Simulation summary

Task: estimate the HSE06 + spin-orbit coupling result for holes in orthorhombic MgZnS2 in No. 31.
Answer: Seebeck coefficient at 300 K (doping 1e+18 per cm³) 570 μV/K, Seebeck coefficient at 300 K (doping 1e+19 per cm³) 375 μV/K, Seebeck coefficient at 300 K (doping 1e+20 per cm³) 197 μV/K and Seebeck coefficient at 300 K (doping 1e+21 per cm³) 81 μV/K

Q: What does r2SCAN + spin-orbit coupling give for orthorhombic CaTiS3 in No. 62 (remark: The undoped crystal's own electrons and holes change the coefficient by 10 μV/K or more up to 10¹⁸ per cm³ at 600 K and up to 10¹⁹ at 900 K, and the second set's often at heavier doping and lower temperature too. Those values, of which some even have their sign reversed, hang on the gap, and on giving electrons and holes the same relaxation time. r2SCAN usually makes a gap too narrow. HSE06 gives these bands a gap of 1.00 eV)?
A: The undoped conductivity over relaxation time (300 K) is 8.7e-05 ×10¹⁸ per Ω m s, the undoped conductivity over relaxation time (600 K) is 0.046 ×10¹⁸ per Ω m s and the undoped conductivity over relaxation time (900 K) is 0.48 ×10¹⁸ per Ω m s.